First-principles data

| Compound | Symmetry | System | Theory | Remark | Work function [eV] |
|---|---|---|---|---|---|
| TaFeSi | Pnma | (100) surface, 6.1 Å film | PBEsol+SOC | doubtful: the result may owe much to the strain of another method's geometry | 4.88 |
| Co₅Si | P4/mmm | (110)-oriented surface, film 5.4 angstroms in thickness | HSE06 hybrid DFT | doubtful: the cells may be in different spin or electronic states, so their differences needn't come from the stated change | 4.18 |
| HfZrS₂Te₂ | P2/m | isolated sheet, 3-layer | optB88-vdW | doubtful | 5.19 |
| MgRu₂Ge₂ | I4/mmm | (100)-oriented surface, film 6.3 angstroms in thickness | r2SCAN meta-GGA | - | 4.47 |
| Hf2ZrNbN4 | R-3m | (11-20) surface, 6.3 Å film | MS-B86bl | - | 2.87 |
| Th₂NSbO | - | (100)-cut slab, approx. thickness 10 Å, Zr instead of the outermost Th | HISS | - | 3.54 |
| Ti₂NiAl | I4/mmm | (100)-oriented surface, film 4.1 angstroms in thickness | optPBE-vdW | - | 4.21 |
| ScAl2Si2 | P-3m1 | (10-11) surface, 9.3 Å film | DFT (PBEsol) | - | 3.76 |
| MAX-phase Nb₂GaC | - | (112̄0)-oriented surface, film 6.2 angstroms in thickness | optPBE-vdW | - | 3.77 |
| ZrTiN | C2/m | (010)-oriented surface, film 9.5 angstroms in thickness | DFT (PBEsol) | - | 3.07 |
| YPt₄Ge | Pmma | (001)-oriented surface, film 13.7 angstroms in thickness | HSE06 hybrid DFT | - | 3.84 |
| Ta₂NbW₃Mo₆ | Immm | (001)-oriented surface, film 20.1 angstroms in thickness | r²SCAN+SOC | - | 4.61 |
| Ti₂ZrMoSe₈ | C2/m | isolated sheet, 1-layer | HSE06 hybrid DFT | - | 5.67 |
| Zr₃VSe₈ | R3̄m | isolated sheet, 2-layer | r²SCAN+D3(BJ) | - | 5.93 |
| La3PtCu | C2/m | (010) surface, 6.1 Å film | HSE06 hybrid DFT | - | 2.84 |
| Fe₂Pt₃Ni | P4/mmm | (110)-oriented surface, film 7.6 angstroms in thickness | HSE06 hybrid DFT | - | 4.71 |